{"formula": "Nd8CdS9F8", "sg": "I4/mmm", "case": "(001) surface", "xc": "r2SCAN", "specific surface energy [J/m^2]": 0.42}
{"formula": "Cs3Cu5O4", "sg": "C2/m", "case": "(100) surface", "xc": "r2SCAN+rVV10", "specific surface energy [J/m^2]": 0.26}
{"formula": "(100)-oriented Th₃Ge₂ surface", "sg": "P4/mbm", "xc": "r2SCAN", "specific surface energy [J/m^2]": 1.34}
{"formula": "CsRhPtPb2", "sg": "I-4m2", "case": "(001) surface, another cut", "xc": "PBE", "specific surface energy [J/m^2]": 0.35}
{"formula": "(010)-oriented TmPdGe surface", "sg": "Imm2", "xc": "r2SCAN", "specific surface energy [J/m^2]": 1.56}
{"formula": "(331)-oriented NbFeSb half-Heusler surface", "case": "ISPIN = 1", "xc": "r2SCAN+rVV10", "remark": "may be polar", "specific surface energy [J/m^2]": 2.50}
{"formula": "Mo3Sb7", "sg": "Im-3m", "case": "(100) surface", "xc": "r2SCAN", "specific surface energy [J/m^2]": 0.89}
{"formula": "(111)-oriented β-SiC surface", "xc": "r2SCAN+rVV10", "remark": "may be polar", "specific surface energy [J/m^2]": 4.48, "observed": "SiC (hexagonal, P63mc): mean surface energy 3 J/m²"}
{"formula": "L10 PtZn", "sg": "P4/mmm", "case": "(100) surface", "xc": "PBE", "specific surface energy [J/m^2]": 1.56}
{"formula": "(110)-oriented AcTe surface", "sg": "Pm-3m", "xc": "PBE", "specific surface energy [J/m^2]": 0.55}
{"formula": "(001)-oriented BaThPt₂ surface", "sg": "Pmmn", "xc": "r2SCAN+rVV10", "specific surface energy [J/m^2]": 0.38}
{"formula": "(10-11)-oriented hcp Sc surface", "xc": "PBE", "specific surface energy [J/m^2]": 1.22}
{"formula": "CsLa3Sb2Te2", "sg": "P63/mmc", "case": "(0001) surface", "xc": "r2SCAN+rVV10", "specific surface energy [J/m^2]": 0.44}
{"formula": "(0001)-oriented CsHf₃ZrN₅ surface", "sg": "R3m", "case": "alternate slab termination", "xc": "r2SCAN+rVV10", "specific surface energy [J/m^2]": 1.33}
{"formula": "(001)-oriented LuTa₇Ru₂ surface", "sg": "P4/mmm", "case": "alternate slab termination", "xc": "r2SCAN", "specific surface energy [J/m^2]": 2.20}
{"formula": "BaOs2P2", "sg": "I4/mmm", "case": "(001) surface, another cut", "xc": "PBE", "specific surface energy [J/m^2]": 0.88}
{"formula": "(116)-oriented Pt₅Si₂ surface", "sg": "I4/mcm", "xc": "r2SCAN", "remark": "perhaps lowered by a distortion", "specific surface energy [J/m^2]": 1.64}
{"formula": "D022 HfGa3", "sg": "I4/mmm", "case": "(101) surface", "xc": "r2SCAN", "specific surface energy [J/m^2]": 1.32}
{"formula": "RbKAl2Ge2", "sg": "P4mm", "case": "(001) surface", "xc": "r2SCAN", "specific surface energy [J/m^2]": 0.08}
{"formula": "(311)-oriented B1 InN surface", "xc": "r2SCAN+rVV10", "specific surface energy [J/m^2]": 1.76}
{"formula": "BaPt2", "sg": "Fd-3m", "case": "(111) surface, another cut", "xc": "r2SCAN", "specific surface energy [J/m^2]": 0.96}
{"formula": "(211)-oriented YScNi₂ surface", "sg": "Fm-3m", "case": "ISPIN = 1", "xc": "PBE", "specific surface energy [J/m^2]": 1.29}
{"formula": "(211)-oriented Hf₂RePd surface", "sg": "Fm-3m", "xc": "r2SCAN+rVV10", "specific surface energy [J/m^2]": 2.74}
{"formula": "(10-1)-oriented LiTlCl₄ surface", "sg": "P2₁/c", "xc": "r2SCAN+rVV10", "specific surface energy [J/m^2]": 0.25}